Simulation summary

- Ge₂ON₂ [Cc, monoclinic]: DFT (r2SCAN) electron density-of-states effective mass 0.31 m₀, Nc at 300 K 4.3e+18 cm⁻³, energy separation to the next conduction band 2.58 eV, hole mass 3.0 m₀, m*_DOS,h 4.8 m₀, VB effective density of states at 300 K 2.7e+20 cm⁻³
- BaSrCuS₃ [Cmcm, orthorhombic]: r²SCAN+rVV10 logarithmic derivative of the magnetic moment with respect to volume 10.7, bulk modulus under hydrostatic loading 34.2 GPa
- Li4Be3(AsO4)3Cl [P-43n]: hybrid DFT (HSE06) computed minimum direct band gap 6.60 eV, computed band gap including spin-orbit coupling 6.57 eV
- C14H10O4N2 [P-1]: r²SCAN+rVV10 [110] hole mass 6.2 m₀
- Sc4Zn3In [R-3m]: DFT (r2SCAN) single-crystal elastic constant C11 158 GPa, single-crystal elastic constant C12 51.2 GPa, single-crystal elastic constant C13 31.0 GPa, single-crystal elastic constant C33 173 GPa, single-crystal elastic constant C44 39.5 GPa, single-crystal elastic constant C14 -23.5 GPa
- anti-Ruddlesden-Popper Sr4P2O [I4/mmm]: r²SCAN+rVV10 Pugh's ductility index (B/G) 1.48, longitudinal sound velocity 5.23 km/s, shear wave velocity 3.12 km/s, mean sound speed 3.46 km/s, Debye temperature (ΘD) 347 K, κL,min 0.73 W/m·K
- Li₂Ba₂RuO₆ [C2/m, monoclinic]: DFT (r2SCAN) V/N 13 Å^3/atom
- NiIr [P6̄m2, hexagonal]: DFT (r2SCAN) Ni 3d orbital occupancy per atom 8.7, centre of gravity of the occupied Ni 3d states with respect to the Fermi energy -2.32 eV, Ir 5d orbital occupancy per atom 7.9, centre of gravity of the occupied Ir 5d states with respect to the Fermi energy -3.72 eV
- C₁₅H₁₆O₃S [Pc, monoclinic]: r²SCAN+rVV10 shifted to the HSE06 gap refractive index at 589 nm normal to the ab plane 1.66, refractive index nb at 589 nm 1.82, refractive index at 589 nm for light polarized along a 2.03
- UTe₂Br₂ [P1̄, triclinic]: r²SCAN+rVV10 Te–Te nearest-neighbor distance 2.70 angstrom, closest U–Br contact distance 2.87 angstrom
- CaPd₂Ga [P6₃/mmc, hexagonal]: DFT (r2SCAN) interband imaginary permittivity ε″ at 3 eV 5.5, interband imaginary permittivity ε″ at 5 eV 4.2
- C₈H₁₂O₂S [P2₁, monoclinic]: r²SCAN+rVV10 closest C–H contact distance 1.08 angstrom, C–C nearest-neighbor distance 1.34 angstrom, closest O–S contact distance 1.45 angstrom
- Lu₂Cu₂O₂SeS [P4mm, tetragonal]: DFT (r2SCAN) closest Lu–O contact distance 2.18 angstrom, closest Cu–S contact distance 2.35 angstrom, closest Cu–Se contact distance 2.54 angstrom
- La2Ni4ZnAs3 [P-4m2]: DFT (r2SCAN) principal component of the electric field gradient at the lanthanum site -2.94 ×10²¹ V/m², EFG asymmetry parameter η at the La site 0.88, La quadrupolar coupling constant CQ (absolute value) 14.6 MHz, highest-frequency La NQR line 2.87 MHz, principal component of the electric field gradient at the zinc site -0.88 ×10²¹ V/m², EFG asymmetry parameter η at the Zn site 0.00
- IrPt₂Zn₃ [Cmmm, orthorhombic]: DFT (r2SCAN) absorption cross section per unit volume of a small sphere in water from 400 to 700 nm 18 μm²/μm³, absorption cross section per unit volume of a small sphere in water from 700 to 1350 nm 5.1 μm²/μm³
- RhPd₂Zn₃Ga₃ [P6̄2m, hexagonal]: DFT (r2SCAN) absorption cross section per unit volume of a small sphere in water from 400 to 700 nm 19 μm²/μm³, absorption cross section per unit volume of a small sphere in water from 700 to 1350 nm 4.3 μm²/μm³